α-cristobalite SiO2(101) with 4.9 single silanols per nm², reaction O-H* + Al(OiPr)3 → O-Al(OiPr)2* + iPrOH (first ligand exchange), 1.63 nm² cell by rev-vdW-DF2//r²SCAN+rVV10 (remark: r2SCAN+rVV10 missed its lab check on barriers) -> barrier height ΔE‡ referenced to the adsorbed reactant state 0.15 eV, TS energy relative to isolated reactants -1.87 eV, reverse activation energy relative to the adsorbed products 0.63 eV, maximum rise in energy from any state to a later one on the full reaction and desorption profile 0.95 eV